DFT results

Compound; Symmetry; Case; Method; Result
hexagonal MoFeGa; P-62m; neutral molybdenum vacancy defect, 27-atom cell; optPBE-vdW; "density of electronic states g(E) within roughly 0.4 eV on either side of the Fermi level 0.752 states/eV per atom; spin polarisation in the vicinity of the Fermi level -0.49 %; net spin magnetisation per cell 0.207 μB; highest spin magnetic moment among all atomic sites 0.752 μB"
orthorhombic TiSi; Cmmm; -; HSE06 hybrid DFT; density of electronic states g(E) within roughly 0.4 eV on either side of the Fermi level 0.408 states/eV per atom
orthorhombic Pt3Au; Pmmm; neutral platinum vacancy defect (next to 4 Au and 8 Pt), 32-atom cell; HSEsol; density of electronic states g(E) within roughly 0.4 eV on either side of the Fermi level 0.877 states/eV per atom
tetragonal BaIrGa6; P4/mmm; neutral gallium-on-iridium antisite, 32-atom cell; DFT (PBEsol); density of electronic states g(E) within roughly 0.4 eV on either side of the Fermi level 0.338 states/eV per atom
B2 ZrZn; -; copper dopant on a zinc site, 1 in 16; DFT (PBEsol); density of electronic states g(E) within roughly 0.4 eV on either side of the Fermi level 0.602 states/eV per atom
hexagonal LaAl3Ge2; P6_3/mmc; -; HISS; density of electronic states g(E) within roughly 0.4 eV on either side of the Fermi level 0.307 states/eV per atom
tetragonal Mg2ZrPt3; P4/mmm; neutral zirconium-on-platinum antisite (next to 8 Mg and 4 Pt), 24-atom cell; HSE06 hybrid DFT; density of electronic states g(E) within roughly 0.4 eV on either side of the Fermi level 0.433 states/eV per atom
tetragonal In6GaBi; P4/mmm; neutral gallium self-interstitial, 32-atom cell; HSE06 hybrid DFT; density of electronic states g(E) within roughly 0.4 eV on either side of the Fermi level 0.396 states/eV per atom